r2SCAN+rVV10 gives Ba6TeS5 (C2/m) an electron occupation of the 5p subshell per barium atom of 6.0, an occupied Ba 5p band center relative to the valence band maximum of -11.89 eV, an electron occupation of the 5s subshell per tellurium atom of 1.8, an occupied Te 5s band center relative to the valence band maximum of -8.88 eV, an electron occupation of the 5p subshell per tellurium atom of 5.4 and an occupied Te 5p band center relative to the valence band maximum of -0.58 eV.

HSE predicts that Sc4BBr6 (Pbam) has a theoretical energy gap of 0.00 eV.

r2SCAN+U gives Sr2FeRuO6 (Fm-3m) a volume per atom of 12.1 Å³/atom.

r²SCAN predicts that EuZrSe3 (Pnma) has a magnetic moment of 0.00 μ_B/atom.

r2SCAN+rVV10 gives CrPSe2S2 (C2/m) an electron occupation of the 3d subshell per chromium atom of 4.7, an occupied Cr 3d band center relative to the valence band maximum of -2.48 eV, an electron occupation of the 3p subshell per phosphorus atom of 2.9, an electron occupation of the 4p subshell per selenium atom of 4.4, an occupied Se 4p band center relative to the valence band maximum of -2.63 eV and an electron occupation of the 3p subshell per sulfur atom of 4.5.

r²SCAN predicts that YCuAu4Ga2 (R-3m) has a principal component of the electric field gradient at the yttrium site of 1.32 ×10²¹ V/m², an Y quadrupolar asymmetry parameter ηQ of 0.00, a principal component of the electric field gradient at the copper site of 1.35 ×10²¹ V/m², a Cu quadrupolar asymmetry parameter ηQ of 0.00, an absolute value of the nuclear quadrupole coupling constant of copper of 7.19 MHz and a highest nuclear quadrupole resonance frequency of copper of 3.60 MHz.

r²SCAN gives ZrCuGa (P63/mmc) a real part of the dielectric function at 633 nm of 0.37 and an imaginary part of the dielectric constant at a wavelength of 633 nm of 14.

r²SCAN gives NaBiHgF6 (P3) a dNN(Na–F) of 2.29 angstrom, a dNN(Bi–F) of 2.35 angstrom and a dNN(Hg–F) of 2.38 angstrom.